Computed values

aluminum on the silicon site near the SiO2/silicon(001) interface, 3.6 Å into the Si from interface 1; HSE06 (remark: one site in one model; this method missed its lab check); Et − Ev (0/-1), Si: 0.12 eV
Ti_Si–H complex near the Si(001)/Si4O5N2 interface, 3.1 Å into the Si from interface 1; r²SCAN (remark: one site in one model; not checked against measurements); Et − Ev (0/-1), Si: 0.64 eV
interstitial O near the interfaces of the Hf0.5Zr0.5O2/SiO2 stack on Si(001), 1.5 Å into the amorphous SiO2 from interface 3, the second interface of SiO2 with Hf0.5Zr0.5O2, bonded to 1 O + 1 Si at charge 0, bonded to 2 Si at charge -2; HSE06 (remark: one site in one model; one charge is only metastable; not converged with the cell's size; this method missed its lab check); Et − Ev (0/-2), Si: -0.76 eV; thermodynamic transition level (0/-2), energy below the conduction band minimum of Si: 1.88 eV; ε(0/-2) − E_VBM, a-Hf0.5Zr0.5O2: 2.53 eV; EC − Et (0/-2, a-Hf0.5Zr0.5O2): 2.78 eV; ε(0/-2) − E_VBM, a-SiO2: 3.08 eV; EC − Et (0/-2, a-SiO2): 4.39 eV
Si vacancy with added H near the interface of HfO2/SiO2 on Si(001), 3.0 Å into the Si from interface 1, the upper (001) face of Si against SiO2; HISS (remark: one site in one model; one charge is only metastable; the same calculation in HSE06 missed its lab check); Et − Ev (-1/-2), Si: 1.66 eV
H interstitial near the Si2N2O–Si(001) interface, 8.4 Å into the Si from interface 1, bonded to 2 Si at charge +1, bonded to 1 Si at charge -1; HSE06 (remark: one site in one model; this method missed its lab check); Et − Ev (+1/-1), Si: 0.84 eV; thermodynamic transition level (+1/-1), energy below the conduction band minimum of Si: 0.29 eV; ε(+1/-1) − E_VBM, a-Si2N2O: 2.31 eV; EC − Et (+1/-1, a-Si2N2O): 2.70 eV
H interstitial near the HfO2–Si(001) interface, 0.7 Å into the amorphous HfO2 from interface 1, the upper (001) face of Si against HfO2, bonded to 1 O at charge +1, bonded to 1 Hf + 1 Si at charge -1; TASK (remark: one site in one model; one charge is only metastable; its rebonding leaves an atom further out short of a bond; the same calculation in HSE06 missed its lab check); Et − Ev (0/-1), Si: -0.11 eV
O-vacancy defect near the interface between Al2O3 and Si(001), 1.0 Å into the amorphous Al2O3 from interface 2, the lower (001) face of Si against Al2O3, at a site bonded to 2 Al + 1 Si; HISS (remark: one site in one model; one charge is only metastable; a nearby site is lower; a lower state of another sort isn't counted; a lower structure may be missing; the same calculation in HSE06 missed its lab check); Et − Ev (+2/0), Si: -0.26 eV